compound; space group; theory; result
AsCs₂I₆In; Fm3̄m; r2SCAN+rVV10; cell volume per atom 42.6 Å³/atom
NiPSc; Pnma; DFT-r2SCAN; enthalpy of formation -1.28 eV atom⁻¹
Al₂Ga₂S₃Se; P3m1; r2SCAN+rVV10; enthalpy of formation -0.87 eV atom⁻¹
AgBi₂Na₂Sc; P4̄m2; r2SCAN+rVV10; cell volume per atom 28.8 Å³/atom